r²SCAN run on monoclinic hafnia, complex formed by Ta incorporated on the Hf sublattice and Ca incorporated on the Hf sublattice (remark: the host may rearrange around Ca_Hf–Ta_Hf(+1); the host may rearrange around Ca_Hf(0)) finished: binding energy (positive if they attract) (Ca_Hf(0) + Ta_Hf(+1) → Ca_Hf–Ta_Hf(+1)) = 0.12 eV